formula	system	functional	calculated band gap [eV]
cubic antiperovskite Ca3AuN	+2.4% [001] uniaxial strain, lateral dimensions fixed	optB88-vdW	0.0